First-principles data

[DFT (r2SCAN)] α-Ge3N4: V/N = 12.4 Å³/atom